Calculated properties

DFT-PBEsol run on Cu3IrMg2 (R-3m) finished: total magnetic moment per atom = 0.00 μ_B/atom
DFT (r2SCAN) run on InSr2Ge3 (Pnma) finished: total magnetic moment per atom = 0.00 μ_B/atom
r2SCAN+rVV10 run on GaY3Te2 (Immm) finished: total magnetic moment per atom = 0.00 μ_B/atom
DFT (r2SCAN) run on MoW12Sc7O48 (P1) (remark: the magnetic order is undecided) finished: total magnetic moment per atom = 0.04 μ_B/atom
r2SCAN+U+rVV10 run on V2In2O7 (Fd-3m) finished: total magnetic moment per atom = 0.18 μ_B/atom
r2SCAN+rVV10 run on Cr2SiO8 (P-3) finished: total magnetic moment per atom = 0.00 μ_B/atom
DFT (r2SCAN) run on Ni7GeAs2 (Pnma) finished: total magnetic moment per atom = 0.00 μ_B/atom
r2SCAN+rVV10 run on TaAu3Te4 (P-43m) finished: total magnetic moment per atom = 0.00 μ_B/atom